Q: What does r2SCAN+rVV10 give for Ba5SiAt4 (I4/m)?
A: The interband ε_2 at 3 eV is 2.5 and the interband ε_2 at 5 eV is 3.9.

Task: estimate the r2SCAN result for La2NbIr4Ge3 (P-4m2, no. 115).
Answer: interband ε_2 at 0.5 eV 48, interband ε_2 at 0.75 eV 35, interband ε_2 at 1 eV 28, interband ε_2 at 1.25 eV 20, interband ε_2 at 1.5 eV 19 and interband ε_2 at 2 eV 15

Q: What does r2SCAN give for Ag2Zn3 (C2/m, no. 12)?
A: The ħω_p is 8.05 eV, the RMS Fermi velocity is 13.1 ×10⁵ m/s, the electrical resistivity times electron MFP is 10.5 ×10⁻¹⁶ Ω m², the min. plasma freq. is 7.65 eV, the maximum plasma energy ħω_p is 8.34 eV and the electrical resistivity times electron mean free path (ρ·λ) for transport along the best axis is 9.75 ×10⁻¹⁶ Ω m².

Task: estimate the r2SCAN result for SrAcTcN4 (P21/m, no. 11).
Answer: ratio of bulk to shear moduli (K/G) 3.42, P-wave velocity V_P 3.40 km s⁻¹, sound velocity v_T (shear mode) 1.56 km s⁻¹, average elastic wave velocity v_m 1.76 km s⁻¹, Debye temperature 199 K and glass limit of κ_lat 0.53 W/mK

Task: estimate the r2SCAN+rVV10 result for C10H11N3O3 (Cc, no. 9).
Answer: pressure coefficient of the band gap dE_g/dP -96.1 meV/GPa, calculated ∂E_g/∂(ln V) 1.23 eV, calculated dE_g^dir/d ln V 1.23 eV and bulk modulus (K) 12.8 GPa

Task: estimate the r2SCAN result for Na3Li2Co3N3 (P-62m, no. 189).
Answer: T_MF 1350 K, Curie–Weiss θ -711 K, magnon energy bandwidth 524 meV, maximum spin-wave velocity 220 km s⁻¹ and smallest spin wave velocity 49 km s⁻¹

Q: What does HSE06 give for Ba2Fe2OSe2F2 (I4/mmm, no. 139)?
A: The calculated minimum direct band gap is 3.17 eV.

Task: estimate the r2SCAN result for La2Co3 (Fdd2, no. 43).
Answer: electronic DOS at the Fermi energy 0.46 per eV per atom

Q: What does r2SCAN+rVV10 give for K2Er2NpSe6 (C2/m)?
A: The mean atomic volume is 30.5 Å³ per atom.

Q: What does r2SCAN+rVV10 shifted to the HSE06 gap give for PbHfCl6 (P-31c, no. 163)?
A: The photon energy hν at the 1 per micron onset of direct absorption is 4.98 eV, the calculated absorption onset relative to the band gap is 0.03 eV, the photon energy hν at the 10 per micron onset of direct absorption is 4.99 eV, the α_dir(589 nm) is 0.00 per μm and the photovoltaic efficiency limit of a 0.5 μm film from direct optical transitions is 0.0 %.

Task: estimate the r2SCAN+U+rVV10 result for Co(NO3)2·2H2O (P21/c, no. 14).
Answer: average Bader volume of Co 9.1 Å3, average Bader volume of N 5.6 Å3, average Bader volume of H 1.9 Å3 and average Bader volume of O 14.0 Å3

Q: What does r2SCAN give for TiNbB3 (Cmcm)?
A: The zz component of the Ti electric-field-gradient tensor in its principal axis system is 1.89 ×10²¹ V/m², the quadrupole asymmetry parameter for titanium is 0.71, the Ti quadrupolar coupling constant C_Q (absolute value) is 11.3 MHz, the highest zero-field quadrupole resonance frequency of the Ti nuclei is 2.28 MHz, the zz component of the Nb electric-field-gradient tensor in its principal axis system is -4.20 ×10²¹ V/m² and the quadrupole asymmetry parameter for niobium is 0.21.

Task: estimate the r2SCAN+rVV10 result for C22H18O8Zn (C2).
Answer: valence-band separation E_v1 − E_v2 0.01 eV

Task: estimate the r2SCAN+U shifted to the HSE06 gap result for CaFe4(PO4)4 (P-1, no. 2).
Answer: calculated absorption onset relative to the band gap 1.12 eV, photon energy hν at the 10 per micron onset of direct absorption 3.57 eV, α_dir(589 nm) 0.31 per μm and photovoltaic efficiency limit of a 0.5 μm film from direct optical transitions 7.1 %

Task: estimate the r2SCAN+U result for Sr3CaNi2W2O12 (P1).
Answer: energy separation to the next valence band of the same spin 0.02 eV

Task: estimate the r2SCAN result for Y2Pd2Zn15 (R-3m, no. 166).
Answer: electronic DOS at the Fermi energy 0.36 per eV per atom

Task: estimate the r2SCAN result for Y2Ag2Zn3 (C2/m, no. 12).
Answer: σ_abs/V for a small spherical nanoparticle in water at λ = 400–700 nm 26 μm²/μm³ and σ_abs/V for a small spherical nanoparticle in water at λ = 700–1350 nm 4.3 μm²/μm³

Q: What does r2SCAN+SOC give for Mn5Se8 (P-3m1, no. 164)?
A: The anisotropy constant K is 0.11 MJ/m³, the magnetic anisotropy ΔE is 0.039 meV per magnetic atom, the magnetocrystalline anisotropy field μ₀H_A is 0.36 T, the magnetic hardness parameter κ is 0.48, the theoretical limit of the magnetic energy product (BH)_max is 122 kJ/m³ and the μ₀M_spin is 0.79 T.

Task: estimate the r2SCAN+U+rVV10 result for RbNaFe2I8 (P-3, no. 147).
Answer: in-plane (ab) hole effective mass 3.7 m_0 and c-axis hole mass m_h,c 5.1 m_0

Q: What does r2SCAN give for Zr3Pd4Ge2Si2 (Immm, no. 71)?
A: The mean atomic volume is 16.5 Å³ per atom.

Q: What does r2SCAN give for CaAuGa (Pnma, no. 62)?
A: The Au 5d orbital occupancy per atom is 9.6, the Au 5d-band center vs. E_F (occupied states) is -5.00 eV, the Ga 4s orbital occupancy per atom is 1.5, the Ga 4s-band center vs. E_F (occupied states) is -6.23 eV, the Ga 4p orbital occupancy per atom is 2.8 and the Ga 4p-band center vs. E_F (occupied states) is -2.46 eV.

Task: estimate the r2SCAN result for Ca5Ga2Sn5 (C2/m).
Answer: enthalpy of formation -0.58 eV per atom

Q: What does r2SCAN give for Ca3In8 (C2/m, no. 12)?
A: The enthalpy of formation is -0.38 eV per atom.

Q: What does r2SCAN give for Sc5Pb3 (P63/mcm, no. 193)?
A: The wavelength at the reflectance minimum is 400 nm and the reflectivity at the bottom of the spectral dip is 36 %.

Q: What does r2SCAN+U give for Cr2(PO4)(P2O7) (C2/c, no. 15)?
A: The pressure coefficient of the band gap dE_g/dP is -5.1 meV/GPa, the calculated ∂E_g/∂(ln V) is 0.45 eV, the calculated dE_g^dir/d ln V is 1.25 eV, the logarithmic volume derivative of the magnetic moment is 0.23 and the bulk modulus (K) is 88.3 GPa.

Task: estimate the r2SCAN result for LaNiRuAs2 (P4/nmm, no. 129).
Answer: ħω_p 3.59 eV, RMS Fermi velocity 3.53 ×10⁵ m/s, electrical resistivity times electron MFP 16.0 ×10⁻¹⁶ Ω m², min. plasma freq. 2.77 eV, maximum plasma energy ħω_p 3.94 eV and electrical resistivity times electron mean free path (ρ·λ) for transport along the best axis 13.9 ×10⁻¹⁶ Ω m²

Task: estimate the r2SCAN+rVV10 result for C14H14BrN (P-1, no. 2).
Answer: distance to the convex hull 226 meV/atom, cohesive energy E_c 4.90 eV per atom and volumetric mass density 1.63 g cm⁻³

Task: estimate the r2SCAN result for Sc5CoAl4 (P4/mmm).
Answer: spectral reflectance R(λ) at 450 nm 53 %, spectral reflectance R(λ) at 550 nm 55 %, spectral reflectance R(λ) at 633 nm 55 % and spectral reflectance R(λ) at 650 nm 56 %

Q: What does r2SCAN give for YCoGa4 (Cmcm, no. 63)?
A: The mean Bader charge on yttrium atoms is 1.62 e, the mean Bader charge on cobalt atoms is -0.72 e and the mean Bader charge on gallium atoms is -0.22 e.

Q: What does r2SCAN+SOC give for C11H10Cl2N2O4 (P-1)?
A: The valence-band spin-splitting energy is 0.00 meV, the spin-splitting coefficient α_VB is 0.00 eV Å, the energy separation of the spin-split conduction bands is 0.00 meV and the conduction-band spin-splitting coefficient α is 0.00 eV Å.

Task: estimate the r2SCAN+rVV10 shifted to the HSE06 gap result for C14H15FeNO2 (P21, no. 4).
Answer: refractive index n (λ → ∞) 1.75, electronic part of the relative permittivity (ε_el) 3.06, index of refraction at 589 nm 1.78, birefringence in the long-wavelength limit 0.086, 589 nm birefringence 0.104 and Abbe number V_d 36

Q: What does r2SCAN give for Sr2Au2Ga3 (C2/m, no. 12)?
A: The spectral width of the indefinite-permittivity range is 0.00 eV and the average interband contribution to Im(ε) in the 800–2500 nm range is 35.